Within r2SCAN meta-GGA, La substituting for Ba in Ba2TiRuO6 (space group Cmmm) (1 in 6) is found to have a substitutional energy of -2.06 eV.